r²SCAN run on K3Na(SeO4)2 in C2/c, #15, (3 1 0) facet finished: ionization energy = 6.84 eV
r²SCAN+rVV10 run on Al2SbP in P-4m2, #115, (1 1 2) facet finished: ionization energy = 5.32 eV
r²SCAN+rVV10 run on KInTe2 in I4/mcm, (100) surface finished: ionization energy = 5.63 eV
r²SCAN run on antiperovskite Ca3PbO in Pm-3m, #221, (1 1 0) facet finished: ionization energy = 1.90 eV